Calculated properties

HSE06 run on Al4FeMn (P4/mmm) finished: theoretical energy band gap = 0.00 eV